Simulation summary

Compound, Space group, System, Method, Result
Zr₄As₅P₃, Pm, -, GGA-PBE, "near-Fermi-level density of states (DOS, window half-width ≈ 0.4 eV) 0.179 states/eV per atom"
Sc₂InN₃ (scandium indium nitride), C2/m, "(100) face, 9.5-Å-thick slab", LDA, electron affinity (EA) 4.34 eV